Simulation summary

wurtzite GaN [P63mc], Mn on Ga's site, charge +1, spin 3/2, about Cs symmetry, nucleus: Ga with 4 N at 1.93 to 1.95 Å, 3.23 Å from the atom with the most spin, mean of 2 alike by PBEsol on HSE06 geometries (remark: the isotropic part lacks core polarization) → isotropic ⁶⁹Ga hyperfine coupling a 26.9 MHz, axial ⁶⁹Ga hyperfine coupling b (A∥ = a + 2b) 2.00 MHz
amorphous In-Ga-Zn oxide (In:Ga:Zn = 2:1:1), O atom (neighbours In at 2.07 Å (which has 4 O), In at 2.16 Å (5 O), In at 2.20 Å (5 O), In at 2.30 Å (4 O); 2.46 Å from the defect) at an O vacancy holding two H (charge 0; as two H on metals; the missing O was bonded to 3 In; nearest metals In at 1.9 Å, In at 2.1 Å, In at 2.3 Å, In at 3.1 Å and Ga at 3.4 Å) by DFT-r2SCAN (remark: not checked against measurements; a learned potential made the glass; with the core hole its sign may differ) → initial-state O 1s binding-energy shift (relative to its element's mean in the defect-free film) 0.16 eV, initial-state O 1s binding-energy shift (relative to the same atom without the defect) 0.47 eV
monoclinic hafnium oxide [P21/c], Ti–F complex (Ti_Hf–F_O), charge +1, on the O site with 3 Hf at 2.04 to 2.14 Å, atom: F with 1 Ti at 2.14 Å, 2 Hf at 2.18 to 2.27 Å and 6 O at 2.48 to 2.76 Å, part of the defect by HSE06 ΔSCF on r2SCAN geometries (remark: such values missed their lab check, which had only other elements) → core-level F 1s binding-energy shift (relative to F on O's site at charge +1) -0.47 eV
Au monomer on Pd(100) by transition-state theory on r2SCAN+rVV10 with PBEsol's prefactor (remark: this method missed its lab check on barriers; the slab's magnetism may be an artefact; the prefactor is assumed, and may be tenfold off) → rate per path of exchange with a surface atom (25 °C) 9.7e-05 s⁻¹, rate per path of exchange with a surface atom (100 °C) 0.19 s⁻¹, rate per path of exchange with a surface atom (250 °C) 1000 s⁻¹, rate per path of exchange with a surface atom (400 °C) 120000 s⁻¹
fluorinated (-111)-oriented slab of monoclinic HfO2 with 18.3 × 10¹⁴ fluorine atoms per cm², reaction Hf* + 4 F* + pyridine(g) → Hf vacancy + HfF4(py)(g) (py = pyridine) at a top Hf atom (originally bonded to 6 F; already out on the surface, 6.3 Å from its lattice site), 1.31 nm² cell of a rebuilt version of the surface by HSE06-D3(BJ)//r2SCAN+rVV10 (remark: not checked against measurements; the surface has many rebuilt forms, and lower ones may exist; the surface is metastable, as it has a lower form) → overall reaction energy per atom removed 1.34 eV
the reaction SiCl2F2* → SiClF2* + Cl* on Si-terminated ZrSi2(021) (axes c < a < b) by optB88-vdW//rev-vdW-DF2 (remark: not checked against measurements) → reaction energy (each species adsorbed separately) -1.46 eV
HF-assisted H2O2 oxidation of the Si–H bond in SiH2(SiH3)-H in water (Si cluster model), 3 extra explicit H2O, preassociated etchant at 1 mol/L, multistep oxidation by r2SCAN-D4/SMD//B3LYP-D4 (remark: this method missed its lab check) → Gibbs energy barrier at 25 °C (largest rise from the reactants or any minimum reached first) 105.3 kJ/mol, log10 of the Eyring rate per bond in s⁻¹ (25 °C, 1 mol/L of preassociated etchant) -5.7
(0001)-oriented wurtzite-type Zn0.67Mg0.33O between Zr(0001) electrodes at zero bias, 8 cation monolayers, zigzag-chain minority-cation order, hcp Zr epitaxially strained to the film, single-domain state by r2SCAN+rVV10 (remark: the same calculation in HSE06 missed its lab check; an interface reacted; carriers spilled into the film in r2SCAN+rVV10, so barriers and fields reflect a pinned band edge, not the interface) → electron barrier (interface that the polarization points away from) -0.93 eV, electron barrier (interface that the polarization points toward) 0.02 eV, hole barrier (interface that the polarization points away from) 3.06 eV, hole barrier (interface that the polarization points toward) 2.11 eV
amorphous In-Ga-Zn oxide (In:Ga:Zn = 1:4:1), Ga atom (bonded to 4 O; to 5 O without the defect; 2.45 Å from the defect) at an O vacancy holding two H (charge 0; as two H on metals; the missing O was bonded to 2 Ga and 1 Zn; nearest metals Ga at 1.8 Å, Ga at 2.4 Å, Zn at 2.6 Å, Ga at 3.0 Å and Ga at 3.6 Å) by DFT-r2SCAN (remark: not checked against measurements; a learned potential made the glass; includes a lasting rearrangement of the glass; with the core hole its sign may differ) → initial-state Ga 1s binding-energy shift (relative to its element's mean in the defect-free film) 0.46 eV, initial-state Ga 1s binding-energy shift (relative to the same atom without the defect) 0.33 eV
aqueous conversion of [Pd(C2H6NO)(H2O)2]⁺ (square planar, singlet, ligand bound by 1 alcohol O and 1 amine N) to [Pd(C2H7NO)(OH)(H2O)2]⁺ (square planar, singlet, ligand bound by 1 amine N, protonated at alcohol O), balanced by liquid water; ligand, in any protonation state: ethanolamine by r2SCAN-D4/SMD//B3LYP-D4 with no outer waters (remark: not checked against measurements) → standard Gibbs energy change at 25 °C 13.5 kJ/mol
the aqueous cleavage of the Ge-Si bond of Ge(SiH3)(OH)2-SiH3 (a cluster model of SiGe) by OH⁻, 1 further explicit water, etchant at 1 mol/L, associative path by ωB97M-V/C-PCM//B3LYP-D4 (remark: this method missed its lab check; the change with temperature is unreliable; with so few waters the barrier may be far off; ωB97M-V's barriers for Ge and SiGe are far above those from measured etch rates) → log10 of the Eyring rate per bond in s⁻¹ (80 °C, 1 mol/L of etchant) 5.2
Si at the (310)[001] Σ5 STGB of bcc W, interstitially segregated, 3.15 solute atoms per square nanometre by PBEsol + Landauer transport (remark: the same calculation in r2SCAN missed its lab check on pure metals' clean boundaries; the solute changed the boundary's structure; the functionals differ widely on the added resistance; may not be converged) → specific resistance added to the clean boundary's -0.070 fΩ m², specific resistance 0.954 fΩ m², mean electron reflection probability 47.6 %, Landauer conductance per area 0.4990 ×10¹⁵ S/m²
oxygen vacancy near the a-ZrO2/a-SiO2 interface, d = 0.3 Å from interface 2 into a-SiO2, first shell 1 Si / 2 Zr, E_F = E_V (a-ZrO2), μ ref. O2 molecule by DFT-r2SCAN (remark: one site in one model; includes a wider rearrangement of the stack; not checked against measurements) → formation energy (charge +2) -1.03 eV
monolayer of GaSe atop a polar Al2Se3 monolayer isostructural with α-In2Se3, 1×1/1×1 stack, matching strain applied to the polar layer, its 6-fold side facing GaSe and its polarization P pointing away by HSE06 on r2SCAN+rVV10 geometries (remark: not checked against measurements) → valence band offset (GaSe's edge minus the polar layer's) 0.913 eV, valence band edge of GaSe relative to the vacuum below the polar layer -4.261 eV
palladium silicide (Pd2Si) [P-62m], Fe2P-type, uniaxial tension along [10-10], other stress components relaxed by DFT-r2SCAN → distance between the Pd-Si neighbours that the load stretches most (at 0% tensile strain) 2.411 Å, distance between the Pd-Si neighbours that the load stretches most (at 1% tensile strain) 2.424 Å, distance between the Pd-Si neighbours that the load stretches most (at 2.5% tensile strain) 2.443 Å
Ge(111) with a monolayer of H (one on each outermost Ge atom), etch step (*Ge)SiBr3 + HF(g) + H2O(g) → *GeH + H2O(g) + SiBr3F(g) (HF breaking the last Si-Ge back bond, with H2O as the proton's relay), 1.25 nm² surface cell by r2SCAN+rVV10 (remark: the saddle covers only a later part of the step) → change in the cell's outward dipole (at the transition state, from the surface before the step) 0.31 e Å, Hirshfeld charge of the reacting Ge atom (at the transition state) -0.08 e, Hirshfeld charge of the reacting Si atom (at the transition state) 0.33 e, Hirshfeld charge of the reacting F atom (at the transition state) -0.18 e, Hirshfeld charge of the reacting O atom (at the transition state) -0.08 e
atom of molybdenum in place of titanium at the coherent boundary between the (001) face of C54 TiSi2 and the O-terminated (0001) face of α-quartz SiO2, substituting on the most compressed Ti site, one solute atom per 0.59 nm², matched at 1:1 surface cells, rotated by 0.1°, SiO2 strained by -2.9% and -3.4%, with a the shortest axis and c the longest by DFT-r2SCAN (remark: not checked against measurements; an idealized interface, with no sites tried inside the SiO2) → segregation energy from a substitutional site in bulk TiSi2 (negative if bound) 1.67 eV
amorphous In2O3, O atom (bonded to 4 In at 2.07 to 2.23 Å), defect-free, quenched sample 6 by DFT-r2SCAN (remark: such values missed their lab check; a learned potential made the glass) → quadrupole coupling C_Q of ¹⁷O -3.17 MHz, field-gradient asymmetry η 0.36
O vacancy near the SiO2 interface on the polar faces of 4H-SiC (model 3), 0.6 Å into the amorphous SiO2 from interface 2, the C face, (000-1), of 4H-SiC against SiO2, total charge 0, reaction: Si-C + H2O → Si-OH + H-C by r2SCAN+rVV10 + transition-state theory with a kT/h prefactor (remark: one path at one site in one model; the bonds that change differ from those named; may include a change elsewhere in the stack; not checked against measurements) → log10 of the zero-point-corrected forward rate per second (at 125 °C) -24.0, log10 of the zero-point-corrected forward rate per second (at 400 °C) -8.7, log10 of the zero-point-corrected reverse rate per second (at 125 °C) -26.1, log10 of the zero-point-corrected reverse rate per second (at 400 °C) -9.9
O-decorated V_N near the interface between Si3N4 and the polar Al0.25Ga0.75N surfaces, 1.4 Å from the N-face Al0.25Ga0.75N (000-1) interface (interface 2) into the amorphous Si3N4 by TASK (remark: one site in one model; a metastable level in HSE06; the same calculation in HSE06 missed its lab check) → transition level above valence band of Al0.25Ga0.75N (+1/0) 3.66 eV, transition level above valence band of Al0.25Ga0.75N (0/-1) 2.09 eV
the aqueous cleavage of the W-O bond of WO2(OH)-OWO2OH (a cluster model of WO3) by H3PO4, 6 further explicit waters, etchant at 1 mol/L, a path on which the metal first binds the new group by r2SCAN-D4/SMD//B3LYP-D4 (remark: this method missed its lab check; the change with temperature is unreliable; the vibrations don't confirm a saddle; the metal has fewer neighbors than in many solids, so may react far more easily than its film; the metal may hold too few waters; ωB97M-V's barriers on metals are below measured ones; forms with a further bridge, which can be much lower, were left out) → log10 of the Eyring rate per bond in s⁻¹ (80 °C, 1 mol/L of etchant) 7.0, log10 of the Eyring rate per bond in s⁻¹ (160 °C, 1 mol/L of etchant) 8.0
ceria (CeO2) [Fm-3m], (1 1 0) surface plane, fluorite phase, 15.4 Å slab model, atomic positions optimized in a (1×1) cell, cleaved between atomic layers separated by 1.92 Å, each face exposing cerium and oxygen, for the cerium lying 0.13 Å deeper than the outermost atom by DFT-r2SCAN (remark: may depend on the slab's thickness) → outward displacement from the bulk site -0.18 Å, lateral displacement from the bulk site 0.00 Å, Bader charge 2.32 e, shortest Ce-O distance 2.212 Å
sodium- and aluminum-codoped wurtzite ZnO, with 25% and 25% of cation sites occupied, respectively, unstressed single-domain crystal, disorder represented by a single Zn24Na12Al12O48 quasirandom cell by DFT (LDA) (remark: not checked against measurements) → piezoelectric constant e33 1.36 C/m², piezoelectric constant e31 -0.49 C/m², piezoelectric constant e15 -0.44 C/m², piezoelectric constant e31,f of a clamped film -1.23 C/m²
hydroxylated m-ZrO2(-111) surface with 4.5 nm⁻² of bridging OH, reaction O-H* + ZnEt2 → O-ZnEt* + C2H6 (first ligand exchange), 1.33 nm² supercell by RPBE//r2SCAN+rVV10 (remark: not checked against measurements; includes a rearrangement of the surface) → adsorption energy before reaction (negative if bound) 0.30 eV